orthorhombic AgCu3Al4 (Cmmm) was studied in r²SCAN (remark: doubtful: the result may have an error that comes from the set-up or the analysis), where its mean distance from the Ag site to its 8 nearest neighbours equals 2.799 Å.